DFT results

Q: What does ωB97M-V//r²SCAN+rVV10 give for the reaction Zr(hfac)4* → Zr vacancy + Zr(hfac)4(g) at a top Zr atom (originally bonded to 6 F; already out on the surface, 6.4 Å from its lattice site) on fluorinated monoclinic ZrO₂(1̄11) surface at a F coverage of 18.0 nm⁻² (with surface reconstruction, 1.33 nm² surface cell) (remark: not checked against measurements; crowded by its periodic images; the last uptake includes an O atom's return to its site; the surface has many rebuilt forms, and lower ones may exist; the surface is metastable, as it has a lower form)?
A: The etch product desorption energy is 2.79 eV.